DFT results

zinc-blende SiGe (F-43m), N substituting for Ge, 1 in 16 by PBE => substitution energy E$_{sub}$ 1.62 eV
SnGe (P3m1), Sb substituting for Ge (site 1 of 3), 1 in 12 by r²SCAN => substitution energy E$_{sub}$ 0.28 eV